We ran DFT (LDA) on the W-Nb-Ru-Ni compound WNbRuNi in Pmmm, No. 47 and found that its theoretical VBM–CBM gap is 0.00 eV.

We ran DFT (LDA) on the Zr-In-Al compound ZrIn2Al in I-4m2, No. 119 and found that its theoretical VBM–CBM gap is 0.00 eV.

When CsLiTeCl6 in P312, No. 149 (external pressure of 8 GPa) is calculated with DFT-PBEsol, the theoretical VBM–CBM gap is 1.99 eV.

When Ta5Pt3 in Cmmm is calculated with DFT-HSE06, the theoretical VBM–CBM gap is 0.00 eV.

We ran DFT-HSE06 on Ga2SiTe in I-42d (+2% uniaxial strain along [001]) and found that its theoretical VBM–CBM gap is 1.38 eV.

When rhodium monoboride in Immm, No. 71 is calculated with DFT-r2SCAN, the theoretical VBM–CBM gap is 0.00 eV.

When Fe3N in P6322 is calculated with HSE12s, the theoretical VBM–CBM gap is 0.00 eV.

When MnAl in Pm-3m (+1.6% biaxial strain in the (110) plane, other dimensions held) is calculated with DFT (LDA), the theoretical VBM–CBM gap is 0.00 eV.